With r2SCAN+SOC, we obtain for Ra2Te3 [P-1] a hole-band spin splitting of 0.00 meV, a valence-band spin-splitting strength αv of 0.00 eV Å, a conduction-electron spin splitting of 0.00 meV and a spin-splitting coefficient αCB of 0.00 eV Å.
With r²SCAN, we obtain for trigonal RbTa(PO₄)₂ [P-3, No. 147] a conduction-band density-of-states effective mass of 12 m_0, a Nc at 300 K of 1e+21 cm⁻³, a gap to the next-higher conduction band of 0.06 eV, a hole effective mass mp* of 5.2 m_0, a valence-band density-of-states effective mass of 8.8 m_0 and a NV (300 K) of 6.5e+20 cm⁻³.